First-principles data

When Ti₂TaFe intermetallic (space group No. 139) is calculated with MS-PBEl, the electronic density of states near the Fermi level (within about 0.4 eV) is 1.028 states/eV per atom, the spin polarisation near the Fermi level is 2.74 % and the max. atomic spin moment m_s is 1.061 Bohr magnetons.
We ran optB88-vdW on Sr₅Ag₂Zn intermetallic (space group No. 69) and found that its electronic density of states near the Fermi level (within about 0.4 eV) is 0.811 states/eV per atom.
When the In_Zn defect (next to 8 Ni) in ZrNi₃Zn₂ intermetallic (space group No. 164) (25% In) is calculated with PBEsol, the electronic density of states near the Fermi level (within about 0.4 eV) is 0.626 states/eV per atom.
When Fe₃Co₃NiPt intermetallic (space group No. 12) is calculated with r2SCAN, the electronic density of states near the Fermi level (within about 0.4 eV) is 0.737 states/eV per atom, the spin polarisation near the Fermi level is -66.60 % and the max. atomic spin moment m_s is 3.109 Bohr magnetons.
When the Hf_Ta defect in TaRu₃Al₂ intermetallic (space group No. 123) (1 in 4) is calculated with MS-PBEl, the electronic density of states near the Fermi level (within about 0.4 eV) is 0.435 states/eV per atom.
When Au3Cu12Zn11Ag (space group Fmm2) is calculated with r2SCAN+D4+SOC (remark: doubtful), the electronic density of states near the Fermi level (within about 0.4 eV) is 0.290 states/eV per atom.
When the Ni_Co defect in Sc₂CoAl₃ intermetallic (space group No. 194) (25% Ni) is calculated with HSE12s, the electronic density of states near the Fermi level (within about 0.4 eV) is 0.476 states/eV per atom.
When rock-salt TiN (space group No. 225) is calculated with vdW-DF3-opt2, the electronic density of states near the Fermi level (within about 0.4 eV) is 0.420 states/eV per atom.
We ran HSE06 on the Mg_Nb defect in Cr3Si-type Nb₃Rh (1 in 24) and found that its electronic density of states near the Fermi level (within about 0.4 eV) is 0.506 states/eV per atom.
When the V_Ge (q = 0) defect in Mn₅FeGe₃ (manganese iron germanide) (space group No. 193) (36-atom cell) is calculated with HISS, the electronic density of states near the Fermi level (within about 0.4 eV) is 0.354 states/eV per atom, the spin polarisation near the Fermi level is -32.89 %, the net spin magnetic moment per cell is 89.74 Bohr magnetons and the max. atomic spin moment m_s is 4.162 Bohr magnetons.
We ran r2SCAN on MoCo₂Ni intermetallic (space group No. 69) and found that its electronic density of states near the Fermi level (within about 0.4 eV) is 1.117 states/eV per atom, its shear modulus (VRH average) is 126.1 GPa, its Hill-averaged Young's modulus is 328.4 GPa, its isotropic Poisson ratio (VRH) is 0.302, its longitudinal sound velocity v_l (polycrystalline) is 6.679 km s⁻¹ and its S-wave velocity of the polycrystalline material is 3.559 km s⁻¹.
We ran HSE12 on V-phase Sc₂AlSi₂ and found that its electronic density of states near the Fermi level (within about 0.4 eV) is 0.257 states/eV per atom.
We ran r2SCAN-L on ZrPd₂Si₂ (zirconium palladium silicide) (space group No. 36) and found that its electronic density of states near the Fermi level (within about 0.4 eV) is 0.412 states/eV per atom.
When A15 Ta₃Au (space group No. 223) is calculated with LDA, the electronic density of states near the Fermi level (within about 0.4 eV) is 1.122 states/eV per atom.
We ran PBEsol on Y₃PtAg₂ intermetallic (space group No. 123) and found that its electronic density of states near the Fermi level (within about 0.4 eV) is 0.726 states/eV per atom.
We ran PBEsol on In₆Ga₂Te₆SeS (space group No. 1) and found that its electronic density of states near the Fermi level (within about 0.4 eV) is 0.402 states/eV per atom and its mixing energy relative to In₃GaTe₃Se and In₃GaTe₃S in the Cm structure is 0.315 meV per atom.
When BaMgAg intermetallic (space group No. 62) is calculated with HSE06, the electronic density of states near the Fermi level (within about 0.4 eV) is 0.592 states/eV per atom.
We ran optPBE-vdW on Hf₄Ru₅Zn intermetallic (space group No. 123) and found that its electronic density of states near the Fermi level (within about 0.4 eV) is 0.444 states/eV per atom.
We ran r2SCAN on NbMnRuAl intermetallic (space group No. 216) and found that its electronic density of states near the Fermi level (within about 0.4 eV) is 0.696 states/eV per atom, its spin polarisation near the Fermi level is -90.47 % and its max. atomic spin moment m_s is 1.218 Bohr magnetons.
We ran HSE06 on the V_Mo (q = 0) defect (site 3 of 3) in NbWMo₆ intermetallic (space group No. 123) (32-atom cell) and found that its electronic density of states near the Fermi level (within about 0.4 eV) is 0.445 states/eV per atom.
We ran HSE06 on Ag substituting for Ir in IrPd3Al4 (space group R3) (1 in 4) and found that its electronic density of states near the Fermi level (within about 0.4 eV) is 0.282 states/eV per atom.
We ran PBEsol on a neutral Zn-on-In antisite in ZrRhZnIn (space group F-43m) (32-atom cell) and found that its electronic density of states near the Fermi level (within about 0.4 eV) is 0.470 states/eV per atom.
We ran BEEF-vdW on the Sb_Bi defect in MgIn₈Bi₆ intermetallic (space group No. 148) (1 in 12) and found that its electronic density of states near the Fermi level (within about 0.4 eV) is 0.442 states/eV per atom.
We ran PBEsol on Zr₂Pt₉Sn intermetallic (space group No. 123) and found that its electronic density of states near the Fermi level (within about 0.4 eV) is 0.253 states/eV per atom.